Simulation summary

DFT-HSE06 predicts that In on Hf's site near the interface of amorphous HfO2 on amorphous InGa3Zn2O8 (1.5 Å into the amorphous HfO2 from interface 1, at a site bonded to 5 O) (remark: one site in one model; shallow levels aren't counted) has a stable charge state at the a-InGa₃Zn₂O₈ VBM of 0.00 e and a q(EF = E_CBM), a-InGa₃Zn₂O₈ of -1 e.